lutetium calcium oxyborate (Cm, no. 8), temperature: 300 K by r2SCAN meta-GGA → lattice contribution to thermal conductivity in the isotopically pure limit 2.1 W m⁻¹ K⁻¹, κL at 100 nm grain size 1.8 W m⁻¹ K⁻¹, phononic thermal diffusivity 0.86 mm²/s, anharmonic phonon line width in % of frequency (heat-capacity-weighted average) 3.8